Simulation summary

Within HSE, Te_{S} (5-fold site) in triclinic Sc₃S₄ (space group P-1, No. 2) (1 in 16) is found to have a D(E) averaged from about 0.4 eV below to about 0.4 eV above EF of 0.250 states/eV per atom. tetragonal Hf₃Te₂ (space group I4/mmm, No. 139) was studied in MS-B86bl, where its D(E) averaged from about 0.4 eV below to about 0.4 eV above EF equals 0.586 states/eV per atom. Within GGA-PBEsol, neutral Oᵢ in tetragonal Al₈Fe₄La (space group I4/mmm, No. 139) (26-atom cell) is found to have a D(E) averaged from about 0.4 eV below to about 0.4 eV above EF of 0.587 states/eV per atom, an electron spin polarization in an energy window around EF of -26.94 %, a cell spin magnetic moment of 10.75 Bohr magnetons and a largest single-site spin moment (m_max) of 1.580 Bohr magnetons. Within r²SCAN+SOC, Sb_{Sn} (site 2 of 3) in monoclinic Sn₆Pd₆Ca (space group C2/m, No. 12) (1 in 12) is found to have a D(E) averaged from about 0.4 eV below to about 0.4 eV above EF of 0.391 states/eV per atom. Ge_{Si} (site 7 of 10) in triclinic Sn₂Si₅ (space group P1, No. 1) (1 in 20) was studied in HSE, where its D(E) averaged from about 0.4 eV below to about 0.4 eV above EF equals 0.041 states/eV per atom. Fe_{Nb} (site 2 of 2) in a sheet of Mo₃Nb₂Se₁₀ (1 in 4) was studied in HSE, where its D(E) averaged from about 0.4 eV below to about 0.4 eV above EF equals 0.064 states/eV per atom, its electron spin polarization in an energy window around EF equals -2.26 %, its cell spin magnetic moment equals 1 Bohr magnetons and its largest single-site spin moment (m_max) equals 2.527 Bohr magnetons. Within GGA-PBEsol, orthorhombic Ti₃TaSi₄ (space group Cmc2₁, No. 36) is found to have a D(E) averaged from about 0.4 eV below to about 0.4 eV above EF of 0.470 states/eV per atom and a ΔE_mix vs. Pnma TiSi and Pnma TaSi of -18.88 meV atom⁻¹. A neutral Cl vacancy (site 3 of 3) in Y4AlCl5 (space group P-1) (30-atom cell) was studied in DFT-LDA, where its D(E) averaged from about 0.4 eV below to about 0.4 eV above EF equals 0.473 states/eV per atom.